Calculated properties

compound, symmetry, system, theory, remark, ionization energy [eV]
Sc2PAs, R-3m, "(11-20) surface plane, 3.8 Å thick film", r2SCAN+D3(BJ)+SOC, -, 4.91
ZnSiO3, R3m, "(11-20) surface plane, 6.3 Å thick film", DFT (r2SCAN), -, 6.62
Cs3H2F, I4/mmm, "(100) surface, 10.8 Å film", DFT (PBEsol), -, 2.75
CdAg2GeSeTe3, Cm, "(010) surface plane, 4.4 Å thick film", PBEsol+D3, -, 5.04
AlInSc2N4, P4/mmm, "(110) surface plane, 6.7 Å thick film", DFT (r2SCAN), -, 4.00
CuScSrTe3, P21/m, "(010) surface plane, 8.4 Å thick film", MS1, -, 4.84
SnPb4SSe4, R3m, "(11-20) surface plane, 6.4 Å thick film", rev-vdW-DF2, -, 4.73
CoLaN3, P-1, "(100) surface plane, 16.2 Å thick film", DFT (PBEsol), -, 2.89
Al3InP3Sb, R3m, "(11-20) surface plane, 6.1 Å thick film", DFT (r2SCAN), -, 5.32
GaInSTe, -, two-dimensional crystal, SOGGA, doubtful, 5.94
antifluorite Rb2O, Fm-3m, "(110) surface plane, 14.2 Å thick film", DFT (PBEsol), -, 2.21
InGa3Te2Se2, Cm, "sheet, 1 layer", MS0, doubtful, 5.36
MgPbSe2, C2/m, "(100) surface, 16.2 Å film", r2SCAN+rVV10, -, 4.53
half-Heusler RhTiSb, -, "(110) surface plane, 4.3 Å thick film", DFT (r2SCAN), -, 4.39
WZnO4, P21/c, "(001) surface plane, 10.3 Å thick film", hybrid DFT (HSE06), -, 8.33
Li2KAs, R-3m, "(11-20) surface plane, 11.0 Å thick film", hybrid DFT (HSE06), -, 3.96
Cd6S2Se3Te, P31m, "(10-10) surface plane, 6.4 Å thick film", hybrid DFT (HSE06), -, 6.27
Zn2HgTe3, Imm2, "(010) surface plane, 13.2 Å thick film", DFT (LDA), -, 5.02
Zn3Mg2S4Se, Imm2, "(100) surface plane, 7.8 Å thick film", hybrid DFT (HSE06), -, 6.67
CaTaNO2, I4/mcm, "(100) surface, 10.9 Å film", DFT (PBEsol), -, 5.01
AgBS2, -, "(001) film, about 9 Å thick (on the ordered crystal's own axes), with O for the outermost S", TASK, -, 6.32
GaIn2TeSe2, -, two-dimensional crystal, DFT (PBEsol), doubtful, 5.44
Pb3MgS2Se2, R-3m, "(10-10) surface plane, 4.7 Å thick film", AM05, -, 4.68
MnSr2O3Cl, P4/nmm, "(100) surface plane, 3.9 Å thick film", hybrid DFT (HSE06), -, 5.23
Ga2In2S3Se, Cm, "two-dimensional crystal, 1-layer slab", SCAN, doubtful, 6.50
VTlK2Se4, I-42m, "(100) surface plane, 7.8 Å thick film", hybrid DFT (HSE06), -, 6.04
Al5PSb4, R3m, "(11-20) surface plane, 6.4 Å thick film", DFT (PBEsol), -, 5.06
YAlN2, Pna21, "(100) surface, 11.9 Å film", optB88-vdW, -, 3.18
Sn2SSe3, R-3m, "sheet, 1 layer", HSE06+D3, -, 6.68
Ca2LuSbO6, R-3, "(11-20) surface, 5.7 Å film", hybrid DFT (HSE06), -, 6.31
SiTe2, P21/c, "two-dimensional crystal, 1-layer slab", DFT (PBEsol), -, 5.18
GaAl2P3, P31m, "(10-10) surface, 17.3 Å film", PBEsol+D3, -, 5.54